DFT results

## La2Cu2O5 in Pbam
GGA-PBEsol results
theoretical bandgap energy: 0.00 eV

## CaMgGe in No. 129
PET-OMat-S+D3(BJ) (machine-learned potential) results
bulk modulus K: 47 GPa

## MgCdHg3S5 in No. 160
GGA-PBEsol results
elastic modulus C33: 90.35 GPa
elastic modulus C44: 14.14 GPa
ν (Hill average): 0.374
longitudinal sound velocity vl (polycrystalline): 3.670 km/s
polycrystalline shear wave velocity: 1.647 km/s
Debye temperature from elastic wave velocities: 190.0 K

## CeTeF in No. 129
HSE06 results
magnetic moment per atom: 0.33 Bohr magnetons per atom

## Co10InRh3Ni2 in Pm
HSE12s results
theoretical bandgap energy: 0.00 eV

## TiMo3 in Immm, (010) surface, 4.4 Å film
LDA results
vacuum work function: 4.86 eV

## Ag2Zn2TeO6 in No. 12, (010) surface plane, 13.8 Å thick
HSE06 results
surface energy per unit area: 0.53 J/m^2

## BaMgO2 in No. 129, (100) surface plane, 11.8 Å thick
HSE06 results
theoretical minimum direct band gap: 4.003 eV

## CoTe in P4/nmm, Cl substituting for Te, 1 in 16
r2SCAN+rVV10 results
lattice parameter a: 3.696 Å
c: 6.023 Å
average of the 4 shortest interatomic distances from the doping site: 2.250 Å
relative change in volume per atom: -1.113 %

## HgBi2 in No. 164, (0001) surface plane, 10.7 Å thick
GGA-PBEsol results
surface energy per unit area: 0.74 J/m^2

## Sr3LaPd4 in No. 123, V(La)⁰, calculated in a cell of 32 atoms
r²SCAN results
mean density of states in a window of roughly ±0.4 eV centred on EF: 0.325 states/eV per atom

## CaPdBN in No. 129, (100) surface plane, 5.6 Å thick
r2SCAN+SOC results
remark: doubtful
vacuum work function: 3.34 eV

## NaMgCuF6 in No. 149
GGA-PBEsol results
lowest optical-branch frequency at the BZ center (negative for an imaginary mode): 126.5 1/cm

## YRhZn2Cd2 in No. 44
SOGGA results
remark: doubtful: the cell is unstable against strain in DFT
bulk modulus K: 111 GPa

## Li2ZrCoCu2Al3 in No. 38
r²SCAN results
mean density of states in a window of roughly ±0.4 eV centred on EF: 0.514 states/eV per atom

## Hf2VS4Te2 in No. 12, 2D form, 2-layer-thick film
HSE06+D3(BJ) results
spin polarisation of the electronic states near the Fermi level: 45.31 %
largest on-site spin moment: 1.777 μ_B

## PtAg5 in No. 123
rev-vdW-DF2 results
mean density of states in a window of roughly ±0.2 eV centred on EF: 0.347 states/eV per atom

## chalcopyrite AgAlS2, Ru(Al), 1-in-10 replacement
HLE16 results
total magnetization of the cell: 0.998 μ_B
largest on-site spin moment: 0.789 μ_B

## GaAl3N3As in No. 156, (11-20) surface plane, 4.9 Å thick
HSE03+SOC results
VBM depth below vacuum: 5.13 eV

## ZrRhCuSi2 in No. 119, V(Cu)⁰, calculated in a cell of 25 atoms
optB86b-vdW results
mean density of states in a window of roughly ±0.4 eV centred on EF: 0.494 states/eV per atom

## YSc2AlO6 in No. 146, Sn(Al), 1-in-4 replacement
AM05 results
theoretical largest energy gap near the Fermi level: 2.833 eV
theoretical energy separation between the highest filled and lowest empty states: 0.217 eV

## Ta2Cr in No. 139
MACE-MPA-0 (machine-learned potential) results
remark: without LO-TO splitting
highest phonon wavenumber at q = 0 (without LO–TO splitting): 232 1/cm

## Zn2GeSiN4 in No. 6, N(Zn)⁰ (4-fold site), vs. pure elements, 32 atoms/cell
MACE-MPA-0 (machine-learned potential) results
formation enthalpy: 4.42 eV

## arsenopyrite-type FeAsTe, (110) surface plane, 8.2 Å thick
r²SCAN results
surface energy per unit area: 1.15 J/m^2

## LiTl2TiCl6 in P-3m1
GGA-PBEsol results
formation energy per atom: -1.45 eV/atom

## Ti5Zn2Ga5 in C2/m, neutral Zn vacancy, 36-atom cell
HSE06 results
mean density of states in a window of roughly ±0.4 eV centred on EF: 0.428 states/eV per atom

## TaCo2B4 in No. 71, (001) surface plane, 6.2 Å thick
r2SCAN+rVV10 results
vacuum work function: 5.09 eV

## SrMg5Pd2 in No. 71
mBEEF results
remark: doubtful: it includes the strain energy of another functional's geometry
formation energy per atom: -0.50 eV/atom

## MoZnInF6 in No. 149
r2SCAN+rVV10 results
remark: doubtful: it includes the strain energy of another functional's geometry
formation energy per atom: -2.37 eV/atom

## BeZn3S2Se2 in No. 160, (11-20) surface plane, 7.6 Å thick
r²SCAN results
CBM depth below vacuum: 3.20 eV

## Pt5Se9Te in No. 8, 2D form, 1 monolayer
rVV10 results
theoretical minimum direct band gap: 0.983 eV

## MgScZr2 in No. 25, (110) surface plane, 5.1 Å thick
HSE06 results
mean density of states in a window of roughly ±0.2 eV centred on EF: 0.815 states/eV per atom